First-principles data

According to HSE06 on r2SCAN geometries, a Ga atom (neighbours O at 1.80, 1.80, 1.88 and 1.91 Å; nearest metal Zn at 2.97 Å; 2.62 Å from the defect) at an O vacancy (charge +2; the missing O was bonded to 2 In and 1 Ga; nearest metals In at 2.1 Å, In at 2.5 Å, Ga at 2.6 Å, Ga at 3.2 Å and Zn at 3.6 Å) in low-density a-InGaZnO4 model with ρ = 5.53 g·cm⁻³ (remark: such values missed their lab check; a learned potential made the glass; includes a lasting rearrangement of the glass) has a C_Q (e²qQ/h) of ⁷¹Ga of -28.9 MHz and a η (EFG) of 0.73.
At the r2SCAN with semicore states level, a Ga atom (bonded to 5 O at 1.92 to 1.99 Å) (the higher in coupling of 2 such) in a-Ga2O3 (defect-free quenched configuration #2) (remark: such values missed their lab check; a learned potential made the glass) shows a C_Q (e²qQ/h) of ⁷¹Ga of -13.7 MHz.